Task: estimate the scalar-relativistic r2SCAN result for an isolated pair of neutral Be and Sn atoms (lowest electronic state found, the interaction energy over the bare nuclei's repulsion) (remark: not checked against measurements).
Answer: screening function φ(0.125 Å) 0.397, screening function φ(0.15 Å) 0.347, screening function φ(0.2 Å) 0.275, screening function φ(0.25 Å) 0.218, screening function φ(0.3 Å) 0.173 and screening function φ(0.35 Å) 0.138

Task: estimate the r2SCAN meta-GGA result for a freestanding nanowire (growth direction [110], diameter 0.93 nm) of niobium phosphide (space group I41md, tetragonal) (20 atoms per unit cell, composition Nb10P10, T = 300 K, transport along the wire axis, projected onto atomic spheres) (remark: partly reconstructed from the ideal cut; magnetic here, unlike the bulk, perhaps spuriously; functionals differ widely on its moments; another spin state competes; the k-mesh may miscount a channel).
Answer: fraction of the ballistic conductance carried by undercoordinated atoms 82.0 %

Q: What does r2SCAN+rVV10 give for the reaction RuCp2 → C10H9Ru* + H* (by C-H scission; RuCp2 = bis(cyclopentadienyl)ruthenium) on amorphous WO3, OH coverage 4.1 nm⁻² (native WOx model) (1.46 nm² supercell) (remark: this method missed its lab check on barriers; one patch of a glass that a learned potential made)?
A: The activation energy Ea referenced to the adsorbed state is 1.65 eV and the ΔETS (vs. separated reactants) is 0.65 eV.

Task: estimate the HSE06 on r2SCAN geometries result for 4H-SiC:Sb (P63mc, 1.56% of Si sites, [Sb] = 7.6×10²⁰ cm⁻³) (uncharged dopants in a regular array, each on a hexagonal site next to 4 carbon atoms, r2SCAN lattice as before doping, 3m symmetry at the dopant, SOC ignored) (remark: this method missed its lab check; another form is close in energy, and other methods may prefer it).
Answer: electron optical mass parallel to c for the rigid-band host at equal carrier concentration 0.559 mₑ and optical mass tensor component normal to c for undoped host bands rigidly filled to the same electron density 0.364 mₑ